DFT results

| Formula | Space group | Theory | Remark | Result |
|---|---|---|---|---|
| RuNiCl6 | C2, no. 5 | r2SCAN+U+rVV10 | - | maximum atomic magnetic moment μ_max 1.64 μB; net magnetization 0.00 T; magnitude of the spin polarisation P at the Fermi energy 100 %; FM stabilisation energy against the most favourable competing order -19 meV per magnetic atom |
| IrFe6O12 | R-3, no. 148 | r2SCAN meta-GGA | - | maximum atomic magnetic moment μ_max 3.71 μB; net magnetization 0.00 T; FM stabilisation energy against the most favourable competing order -95.8 meV per magnetic atom |
| FeMn3Sc2 | Cmcm, no. 63 | r2SCAN meta-GGA | the magnetic order is undecided | maximum atomic magnetic moment μ_max 3.37 μB; net magnetization 0.42 T; magnitude of the spin polarisation P at the Fermi energy 1 %; FM stabilisation energy against the most favourable competing order -130 meV per magnetic atom |
| Ir2WO7 | P21/c | r2SCAN+rVV10 | the magnetic order is undecided | maximum atomic magnetic moment μ_max 0.25 μB; net magnetization 0.00 T; magnitude of the spin polarisation P at the Fermi energy 0.00 %; FM stabilisation energy against the most favourable competing order -1 meV per magnetic atom |
| Ru2Mg2Cu3NaO12 | Pn-3, no. 201 | r2SCAN+U | - | maximum atomic magnetic moment μ_max 1.28 μB; net magnetization 0.00 T; FM stabilisation energy against the most favourable competing order -63.5 meV per magnetic atom |
| ZrY4Si | Cm, no. 8 | r2SCAN meta-GGA | - | maximum atomic magnetic moment μ_max 0.60 μB; net magnetization 0.03 T; magnitude of the spin polarisation P at the Fermi energy 6 %; FM stabilisation energy against the most favourable competing order -18 meV per magnetic atom |
| ZnGeC | P1, no. 1 | r2SCAN meta-GGA | the magnetic order is undecided | maximum atomic magnetic moment μ_max 0.22 μB; net magnetization 0.01 T; magnitude of the spin polarisation P at the Fermi energy 0.00 % |
| MnLa2SrO6 | P2_1/c, no. 14 | r2SCAN+U | the magnetic order is undecided | maximum atomic magnetic moment μ_max 2.60 μB; net magnetization 0.25 T; FM stabilisation energy against the most favourable competing order 0.0 meV per magnetic atom |